DFT results

Within harmonic transition-state theory on optB88-vdW//rev-vdW-DF2, N₂H₄* → 2 NH₂* on CO-precovered Mo(110) (12.5 CO/nm²) (periodic surface cell of 1.12 square nanometres) (remark: the same calculation in rev-vdW-DF2 missed its lab check on clean surfaces' barriers) is found to have a log10 of the forward rate constant in s⁻¹ (200 °C) of 2.1, a log10 of the forward rate constant in s⁻¹ (300 °C) of 4.1, a log10 of the forward rate constant in s⁻¹ (400 °C) of 5.5 and a log10 of the backward rate constant in s⁻¹ (300 °C, per site at unit coverages) of -8.0.
Within harmonic transition-state theory on rev-vdW-DF2, the reaction CH3CH(CH3)OH* → CH3C(CH3)OH* + H* on Ru(0001) precovered with 0.6 cymene per nm² (1.59 nm² cell, cymene: p-cymene) (remark: this method missed its lab check on clean surfaces' barriers; may be too fast, as any rise to the separated fragments isn't counted) is found to have a log10 of the forward rate constant in s⁻¹ (200 °C) of 4.8, a log10 of the forward rate constant in s⁻¹ (300 °C) of 6.1 and a log10 of the forward rate constant in s⁻¹ (400 °C) of 7.0.
Within harmonic transition-state theory on optB88-vdW//rev-vdW-DF2, the surface reaction Rh(acac)(CO)₂* → Rh(acac)(CO)* + CO* at the Rh(100) surface (acac: acetylacetonate) (remark: the same calculation in rev-vdW-DF2 missed its lab check on barriers) is found to have a log10 of the forward rate constant in s⁻¹ (200 °C) of 10.6, a log10 of the forward rate constant in s⁻¹ (300 °C) of 11.0, a log10 of the forward rate constant in s⁻¹ (400 °C) of 11.3, a log10 of the backward rate constant in s⁻¹ (300 °C, per site at unit coverages) of 9.7 and a log10 of the reaction probability per collision from the gas (300 °C) of 0.0.
Within harmonic transition-state theory on rev-vdW-DF2, the surface reaction CCCHCHCC_ads → CCHCHCC_ads + C_ads over Ir(100) (remark: this method missed its lab check on barriers) is found to have a log10 of the forward rate constant in s⁻¹ (200 °C) of -1.4, a log10 of the forward rate constant in s⁻¹ (300 °C) of 1.1, a log10 of the forward rate constant in s⁻¹ (400 °C) of 2.9 and a log10 of the backward rate constant in s⁻¹ (300 °C, per site at unit coverages) of 0.7.
Within harmonic transition-state theory on rev-vdW-DF2, the reaction AlClF* → AlF* + Cl* on Al/Ru-terminated RuAl(110) (remark: this method missed its lab check on barriers) is found to have a log10 of the forward rate constant in s⁻¹ (200 °C) of 10.9, a log10 of the forward rate constant in s⁻¹ (300 °C) of 11.2, a log10 of the forward rate constant in s⁻¹ (400 °C) of 11.3 and a log10 of the backward rate constant in s⁻¹ (300 °C, per site at unit coverages) of 10.2.
Within harmonic transition-state theory on rev-vdW-DF2, the reaction Ni(EtCp)2* → Ni(EtCp)* + (EtCp)* on Al-terminated NiAl(100) (remark: this method missed its lab check on barriers; DFT didn't follow the whole path) is found to have a log10 of the forward rate constant in s⁻¹ (200 °C) of 10.3, a log10 of the forward rate constant in s⁻¹ (300 °C) of 10.8, a log10 of the forward rate constant in s⁻¹ (400 °C) of 11.1, a log10 of the backward rate constant in s⁻¹ (300 °C, per site at unit coverages) of -20.8 and a log10 of the reaction probability per collision from the gas (300 °C) of 0.0.
Within harmonic transition-state theory on RPBE//rev-vdW-DF2, the reaction TiCpCl2* → TiCpCl* + Cl* on Si/Ti-terminated C54-TiSi2(131) (axes a < b < c) is found to have a log10 of the forward rate constant in s⁻¹ (200 °C) of 7.3, a log10 of the forward rate constant in s⁻¹ (300 °C) of 8.3, a log10 of the forward rate constant in s⁻¹ (400 °C) of 9.0 and a log10 of the backward rate constant in s⁻¹ (300 °C, per site at unit coverages) of 5.3.
the reaction Al(CH3)2Cl* → Al(CH3)2* + Cl* on Al-terminated θ-CuAl2(001) precovered with 3.8 (Cp) per nm² (periodic surface cell of 1.83 square nanometres) was studied in harmonic transition-state theory on RPBE//rev-vdW-DF2 (remark: the surface itself rearranges; an adsorbed state may be short-lived; the barrier may be far too high, as the path may not begin at the reactant's lowest pose; the layer rearranges into a higher form than its reference, and a lower one may exist; the search may have missed a lower arrangement of the layer; only an estimate, as no saddle converged; may be too fast, as any rise to the separated fragments isn't counted), where its log10 of the forward rate constant in s⁻¹ (200 °C) equals 0.9, its log10 of the forward rate constant in s⁻¹ (300 °C) equals 2.9 and its log10 of the forward rate constant in s⁻¹ (400 °C) equals 4.3.